{"compound": "Hf₇Ca₂O₁₆", "space_group": "R3̄, rhombohedral", "method": "HSE", "theoretical minimum direct energy gap [eV]": 6.01}
{"compound": "Al₂₂Mg₇O₄₀", "space_group": "Cm, monoclinic", "method": "HSE", "theoretical minimum direct energy gap [eV]": 4.71}